Q: What does r2SCAN+rVV10 give for HfO2(010) (Pbca)/MoO2(100) (P42/mnm), which rearranged (remark: this method missed its lab check)?
A: The static dielectric constant ε⊥ of the film perpendicular to its plane is 22.6.

Q: What does r2SCAN+rVV10 give for Fm-3m TiN(100) on Pm-3m Ca3SnO(100)?
A: The shortest distance across the interface is 1.99 Å and the interface dipole is 0.94 eV.

Q: What does r2SCAN+rVV10 give for LiO(11-20) (P63/mmc)/TiPtSn(110) (F-43m)?
A: The work of separation (WoS) is 4.87 J m-2, the shortest distance across the interface is 1.76 Å and the interface dipole is -1.00 eV.

Task: estimate the r2SCAN+rVV10 with HSE06 band edges result for a Ti3AlN(111) (Pm-3m) contact on CaGa4O7(110) (C2/c) (remark: this method failed a lab check: a barrier's change between two metals on one substrate).
Answer: n-type Schottky barrier height 0.32 eV and p-type Schottky barrier height 4.16 eV